DFT results

[TASK on r2SCAN geometries] monoclinic β-Ga₂O₃ (C2/m) with 4.17% of the Ga atoms replaced by Te (1.6×10²¹ cm⁻³), periodically repeated neutral dopants, site with 6 O neighbors and point symmetry m, r2SCAN lattice constants of the pristine host, no SOC (remark: not checked against measurements; another form is close in energy, and other methods may prefer it; the conduction band edge is ill-defined): change in energy on doping of the lowest minority-spin level arising from the splitting of the conduction band edge = -2.853 eV, weight of the conduction band minimum (CBM) state in its lowest split level, minority spin = 18 %, minority-spin CB edge shift (doped − undoped), second-lowest split level = 0.321 eV, minority-spin spectral weight of the second-lowest CBM sublevel = 77 %